Calculated properties

## AgZnRuF6 (space group P-31c)
DFT (r2SCAN) results
me*: 12.00 m_0

## CoTiLiSi (space group F4̄3m)
DFT (r2SCAN) results
me*: 4.10 m_0

## MnMg₂CaH₈ (space group P3̄m1)
DFT (r2SCAN) results
me*: 3.40 m_0

## CaSr₂AsN (space group Imma)
r2SCAN+rVV10 results
me*: 0.26 m_0

## AlSr₃HO₄ (space group I4/mcm)
DFT (r2SCAN) results
me*: 0.90 m_0

## AlCo₂Ta₂Sb (space group I4̄2d)
DFT (r2SCAN) results
me*: 1.40 m_0

## RbLi₂O₃H₃ (space group P2₁/m)
DFT (r2SCAN) results
me*: 0.53 m_0

## CoS₆F₂ (space group P1̄)
r2SCAN+rVV10 results
me*: 18.00 m_0

## KNdC₂O₆ (space group Pmn2₁)
DFT (r2SCAN) results
me*: 2.10 m_0

## SrCs₂BrCl₃ (space group Immm)
r2SCAN+rVV10 results
me*: 0.45 m_0

## MnLiK₂H₆ (space group P3̄m1)
DFT (r2SCAN) results
me*: 1.70 m_0

## Sc₂GeSe₄ (space group Fd3̄m)
r2SCAN+rVV10 results
me*: 0.66 m_0